## SrIBr (space group No. 129)
DFT-PBE results
energy of formation: -2.0 eV per atom